DFT results

| crystal | case | theory | remark | Ga 2p chemical shift in binding energy, referenced to the average of all Ga sites in the defect-free film [eV] |
|---|---|---|---|---|
| low-density amorphous InGaZnO₄ (5.24 g/cm³) | Ga atom (neighbours O at 1.85, 1.88, 1.95, 1.98 and 2.15 Å; nearest metal Zn at 3.03 Å), defect-free quenched configuration #2 | r2SCAN ΔSCF | not checked against measurements; a learned potential made the glass | -0.17 |